Calculated properties

* Cu2HoGdO2Se2 in P4mm: r2SCAN shifted to the HSE06 gap (remark: 4f levels left out) calculated onset above band gap 0.05 eV, onset of direct absorption at 10 per μm 3.09 eV, direct absorption at 589 nm 0.00 per μm, efficiency of an ideal solar cell 0.5 μm thick by direct absorption 12.8 %
* BiCdSrH in P4/nmm: r2SCAN shifted to the HSE06 gap calculated onset above band gap 0.53 eV, onset of direct absorption at 10 per μm 2.02 eV, direct absorption at 589 nm 13 per μm, efficiency of an ideal solar cell 0.5 μm thick by direct absorption 18.4 %
* Sn3Cs2Sb2S10 in P21/c: r2SCAN+rVV10 shifted to the HSE06 gap calculated onset above band gap 0.12 eV, onset of direct absorption at 10 per μm 3.08 eV, direct absorption at 589 nm 0.00 per μm, efficiency of an ideal solar cell 0.5 μm thick by direct absorption 7.5 %
* C9H5AsS2 in P21/c: r2SCAN+rVV10 shifted to the HSE06 gap calculated onset above band gap 0.05 eV, onset of direct absorption at 10 per μm 2.34 eV, direct absorption at 589 nm 0.00 per μm, efficiency of an ideal solar cell 0.5 μm thick by direct absorption 15.7 %